Simulation summary

At the DFT-LDA level, InAl2P3 (11-20) (space group P3m1, No. 156) (8.0 Å film) (remark: doubtful: it includes the strain energy of another functional's geometry) shows a surface energy σ of 0.91 J/m2.
According to DFT-LDA, the (100) surface plane of anhydrite (CaSO4) (space group Cmcm, No. 63) (10.5 Å film) has a conduction band minimum below the vacuum level of 2.14 eV.
According to PET-OMat-S (machine-learned potential), RuPtAuCu (110) (space group Pmm2, No. 25) (9.0 Å film) has a surface energy σ of 1.36 J/m2.
At the DFT-LDA level, Bi substituting for Sn in K2Sn2O3 (space group I213) (1 in 8) (remark: doubtful) shows a calculated max. energy gap near EF of 0.667 eV.
At the r2SCAN meta-GGA level, rock-salt PbS (110) (10.4 Å film) shows a conduction band minimum below the vacuum level of 4.19 eV. Experiment gives PbS (Fm-3m) an electron affinity of 4.6 eV (300 K).
According to GGA-PBE, Co2NiAl3 (space group P-3m1, No. 164) has an out-of-plane (c-axis) ρλ product of 11.42 10⁻¹⁶ Ω m² and a ΔH_mix relative to NiAl (Pm-3m) and CoAl (Pm-3m) of 21.69 meV per atom.
At the GGA-PBE level, In5AlP6 (space group Pm, No. 6) shows an In–neighbour distance averaged over the 4 closest atoms of 2.570 Å.
According to GGA-PBEsol, an Al-on-Si substitution (site 6 of 8) in 24R-SiC (12.5% Al) has a length of lattice vector a of 3.084 Å, a c of 61.44 Å, a mean dopant-site bond length (CN = 4) of 1.993 Å and a change in average atomic volume of 2.036 %.
According to SCAN, an ultrathin sheet of HfPt2S6 (space group P-31m, No. 162) (1 layer) has an ionization potential of 6.48 eV.
According to GGA-PBEsol, Mn3Fe4 (space group R-3m) has a length of lattice vector a of 3.928 Å and a c of 16.78 Å.
At the GGA-PBEsol level, SnSi5Ge3C3 (space group Pm, No. 6) (remark: doubtful: the cell and its end members may not have kept one structure) shows a ΔH_mix relative to SnSi5Ge6 (Pm) and SnSi5C6 (Pm) of 259.7 meV per atom.
At the DFT-LDA level, Sc2Ti2O7 (space group C2/m, No. 12) shows a calculated band gap Eg of 3.62 eV.
At the PET-MAD-S 1.6 (machine-learned potential) level, IrPdSi2 (space group Pmn2_1, No. 31) shows a formation energy per atom of -0.66 eV per atom.
At the GGA-PBEsol level, Co2Cu3 (space group Immm, No. 71) shows a magnetic moment per atom of 0.67 μB/atom.
At the GGA-PBEsol level, a substitutional Si dopant in diamond (C) (1 in 32) shows a substitutional energy of 3.78 eV.
At the revTPSS level, the (11-20) surface of InAlPSb (space group R3m) (4.3 Å film) shows a calculated lowest direct band-gap energy E_dir of 1.873 eV.